Calculated properties

thermal ALD of Mo on Mo(110) from Mo(CH2CHCH2)4, then CH3CH(CH3)OH, doses: 10 Pa for 2 s then 100 Pa for 10 s, with 5 s purges by a mean-field microkinetic model on rev-vdW-DF2 (worse than guessing on published processes) (remark: this model missed its lab check; the precursor already loosens a ligand as it lands; the model has no sink for the precursor's carbon, so any that stays limits growth; no growth of Mo, with solid MoC favoured; that may be false, as this functional puts deposition too far uphill) -> net Mo growth per cycle (100 °C) 0.00 atoms/nm²